Task: estimate the rev-vdW-DF2 result for Rh(C2H4)(CO)2(ads) on Rh(111).
Answer: net adsorbate charge (Bader partitioning of the electron density) -0.33 e, work function shift on adsorption at 1 adsorbate per 1.01 nm² -0.24 eV and highest-frequency harmonic mode of the adsorbate 3133 1/cm

Task: estimate the PBEsol (partly with r2SCAN force constants) + T-matrix and Boltzmann transport result for tin substituting for aluminum (Sn_Al) in zinc-blende AlAs (charge +1, no free-carrier scattering, 1e20 defects/cm³, 300 K, relaxation-time approximation) (remark: the same calculation in r2SCAN missed its lab check on dopants that give free carriers; the defect's scattering is probably a little low).
Answer: frequency up to which the spectral thermal conductivity integrates to 50% of κ_lat 1.7 THz and mean free path below which phonons carry 50% of the heat 120 nm

Task: estimate the RPA@PBEsol//r2SCAN+rVV10 result for the reaction NH2(surface) + HCl(g) → Cl(surface) + NH3(g) on AlN(10-10), with one NH2 on each top Al and one H on each top N, after replacing 1.1 NH2 per nm² by Cl (0.93 nm² cell) (remark: not checked against measurements).
Answer: mean reaction energy between zero coverage and this coverage -1.02 eV

Task: estimate the rev-vdW-DF2//r2SCAN+rVV10 result for HfCl4 adsorbed on a full inhibitor layer of acetylacetone (enol) (bound by Hacac + OH* → C5H7O2* + H2O; 3.1 per nm²) on amorphous Ta2O5 with 4.7 OH per nm² (1.27 nm² cell) (remark: not checked against measurements; one patch of a glass that a learned potential made; the slab has a lower form).
Answer: molecular E_ads, negative for exothermic adsorption -1.51 eV

Q: What does harmonic transition-state theory on optB88-vdW//rev-vdW-DF2 give for the reaction Ir(acac)(CO)* → Ir(CO)* + acac* on Al/Ir-terminated IrAl(110) (acac: acetylacetonate) (remark: the same calculation in rev-vdW-DF2 missed its lab check on barriers; the barrier may be far too high, as the path may not begin at the reactant's lowest pose)?
A: The log10 k_fwd (s⁻¹) at 200 °C is 7.3, the log10 k_fwd (s⁻¹) at 300 °C is 8.6, the log10 k_fwd (s⁻¹) at 400 °C is 9.5 and the log10 of the reverse rate constant in s⁻¹ at 300 °C, per site at unit coverages is 8.0.

Q: What does r2SCAN+rVV10 give for a 4-atom Co cluster on monolayer WS2 (lowest form found, unreacted with the surface) (remark: this method missed its lab check; rests on an intact structure that is metastable against reacting with the surface)?
A: The E_detach (one atom to an isolated adatom) is 1.21 eV and the E_frag (2 + 2 atoms, fragments adsorbed) is 1.63 eV.

Q: What does r2SCAN + a wind-force scattering model give for the exchange of a host Si atom with a neighboring Si vacancy in LaSi2 in I41/amd, No. 141 (2.34 Å jump with fractional vector 0, 0, -0.17) (remark: this method missed its lab check; its sign is often wrong in transition metals)?
A: The electromigration wind-force coefficient K, Z*_wind × ρ, with j parallel to the jump vector (negative = force in the direction of electron flow) is -292 uOhm cm.

Q: What does ωB97X-D3(BJ) give for gaseous AsOCl3⁺ (doublet, cation of: trichlorooxoarsenic)?
A: The d(As–O) is 1.738 Å, the As–Cl distance (center to ligand) is 2.051 Å, the smallest angle between two As–Cl bonds at the same As atom is 110 degrees, the largest angle subtended at As by two Cl atoms is 112 degrees, the smallest Cl–As–O bond angle is 102 degrees and the maximum Cl-As-O angle is 110 degrees.

Q: What does DFT (r2SCAN) give for an O atom (bonded to 3 In and 1 Zn; 2.84 Å from the defect) at an O vacancy holding two H (charge 0; as two H on metals; the missing O was bonded to 2 In and 1 Zn; nearest metals In at 2.1 Å, In at 2.1 Å, Zn at 2.2 Å, In at 3.2 Å and Zn at 3.2 Å) in amorphous indium gallium zinc oxide with an atomic ratio of In:Ga:Zn = 5:1:3 (remark: not checked against measurements; a learned potential made the glass; with the core hole its sign may differ)?
A: The O 1s XPS binding energy shift (initial-state approximation) referenced to the mean of all O sites in the defect-free film is -0.13 eV and the ΔE_B(O 1s, initial state) with respect to the same site in the defect-free cell is -0.11 eV.

Q: What does rev-vdW-DF2 give for the band of the scissor of SiH2 bonded to two Si (one mode per cell) at the reacting site after the step SiH2(g) → SiH2* (at the two atoms of one dimer (bare Si and bare Si)) on Si(001)-2×1 surface without adsorbates (2.4 nm² cell) (remark: the product may have lower forms)?
A: The harmonic vibrational wavenumber ν̃ is 850 1/cm.

Task: estimate the rev-vdW-DF2 result for Pd_Si in MoSi2(112) (tetragonal phase, Si termination, depth 2.5 Å) (remark: this method missed its lab check on pure metals).
Answer: substitutional energy of Pd at the Si site (μ_Pd and μ_Si from the pure solids) 1.70 eV and energy of the impurity at this site relative to the same kind of site 4.4 Å deep (negative means more stable here) -0.46 eV

Q: What does B3LYP-D4/C-PCM with no outer waters give for aqueous [Ta(SO4)2(OH)(H2O)3] (dodecahedral, singlet, ligand bound by 4 sulfuryl O; ligand, in any protonation state: sulfate)?
A: The O–H bond length of the H with the most positive partial charge is 0.974 Å, the zero point energy E_ZP is 331.3 kJ/mol and the CN_Ta is 8.

Q: What does LAK on r2SCAN geometries give for an O atom (bonded to 2 In and 1 Zn; 3.38 Å from the defect) at interstitial H (charge -1; as H on metal; nearest metals Zn at 1.7 Å, Zn at 1.8 Å, Zn at 3.5 Å, Ga at 3.6 Å and In at 3.7 Å) in InGaZnO4 (amorphous, low density, 5.24 g/cm³) (remark: such values missed their lab check; a learned potential made the glass; usually not the lowest form at this charge; includes a lasting rearrangement of the glass)?
A: The oxygen-17 quadrupolar coupling C_Q is 4.81 MHz.

Task: estimate the r2SCAN+rVV10 result for tetragonal HfO2:Ce (P42/nmc, Ce at 3.12% of cations) (stress-free, one quasi-random Hf31CeO64 cell).
Answer: average Bader charge per Ce atom 2.42 e, average Bader charge per Hf atom 2.74 e and average Bader charge per O atom -1.36 e

Task: estimate the rev-vdW-DF2 result for a single Ti adatom on bare MgO(100) (unreacted with the surface) (remark: the same calculation in r2SCAN+rVV10 missed its lab check).
Answer: atomic binding energy to the surface, referenced to the atom in vacuum (positive if bound) 1.78 eV

Task: estimate the LAK on r2SCAN geometries result for an O atom (bonded to 2 In and 2 Zn; 3.02 Å from the defect) at an O vacancy (charge 0; the missing O was bonded to 3 In and 1 Zn; nearest metals In at 1.5 Å, Zn at 1.8 Å, In at 2.3 Å, In at 2.9 Å and Zn at 3.3 Å) in amorphous indium gallium zinc oxide with an atomic ratio of In:Ga:Zn = 5:1:6 (remark: such values missed their lab check; a learned potential made the glass).
Answer: oxygen-17 quadrupolar coupling C_Q 3.47 MHz

Q: What does transition-state theory on ωB97M-V//r2SCAN+rVV10 give for N,N-dimethylaniline adsorbed on OH-terminated amorphous SiO2 (4.1 OH nm⁻²) (1.45 nm² cell) (remark: not checked against measurements; one patch of a glass that a learned potential made; the slab has a lower form)?
A: The Arrhenius activation energy for molecular desorption (250 °C) is 1.00 eV, the log10 k_des (k_des in s⁻¹) for desorption of the intact molecule at 150 °C is 5.7, the log10 k_des (k_des in s⁻¹) for desorption of the intact molecule at 250 °C is 8.0, the log10 k_des (k_des in s⁻¹) for desorption of the intact molecule at 350 °C is 9.5 and the log10 k_des (k_des in s⁻¹) for desorption of the intact molecule at 450 °C is 10.6.

Task: estimate the DFT (r2SCAN) result for oxygen vacancy with incorporated hydrogen near the interface of amorphous SiO2 on amorphous InGaZnO4, model 2 (3.2 Å into the amorphous InGaZnO4 from interface 1) (remark: one site in one model; a metastable level in HSE06; the glass itself may hold the carrier; the passivant doesn't stay bonded at the defect; includes a wider rearrangement of the stack; the same calculation in HSE06 missed its lab check).
Answer: ε(+2/+1) − E_VBM, a-InGaZnO4 0.52 eV

Task: estimate the ωB97M-V//ωB97X-D3(BJ) result for gaseous SOI2 (name: diiodooxosulfur) (remark: not checked against measurements; spin-contaminated).
Answer: first VDE of the corresponding monoanion 4.04 eV

Task: estimate the rev-vdW-DF2 result for the reaction Ni(CH3N(CH3)CH2C(CH3)O)(dmap)* → Ni(dmap)* + CH3N(CH3)CH2C(CH3)O* on Ni-terminated δ-Ni2Si(100) (axes b < a < c) (dmap: 1-dimethylamino-2-propoxide) (remark: this method missed its lab check; the surface itself rearranges; the barrier may be too low, as DFT didn't follow the whole path; the barrier may be far too high, as the path may not begin at the reactant's lowest pose).
Answer: activation barrier relative to the adsorbed reactant 0.57 eV

Q: What does r2SCAN-D4//ωB97X-D3(BJ) give for the gas-phase protolysis RhH(CO)4 + N2H4 → Rh(NH2NH)(CO)4 + H2 (remark: the same calculation in ωB97M-V missed its lab check on transition metals' reaction enthalpies; a species has a lower, rearranged form)?
A: The ΔH of reaction at 298 K is 78.8 kJ/mol.

Task: estimate the ωB97M-V//ωB97X-D3(BJ) result for the gas-phase ion-pair formation e⁻ + SnH3I → SnH2I⁺ + H⁻ + e⁻ (remark: not checked against measurements).
Answer: 0 K thermochemical threshold energy 9.88 eV

Task: estimate the r2SCAN+rVV10 on rev-vdW-DF2 geometries result for an ordered monolayer of the phosphonic acid C18H39O3P (R-PO(OH)2 → RPO3H* + ½ H2, R = octadecyl) on pristine (111) facet of Au (3.92 molecules per nm², 2 per cell) (remark: this kind of calculation missed its lab check; such changes were mostly too negative; without the herringbone reconstruction).
Answer: change in work function after coating (Δφ) -0.70 eV

Task: estimate the PBE0-D3(BJ)//ωB97X-D3(BJ) result for the SnF2⁻ + NH2 channel of dissociative attachment to SnF2(NH2) in the gas phase (remark: not checked against measurements).
Answer: 0 K thermochemical threshold energy -0.04 eV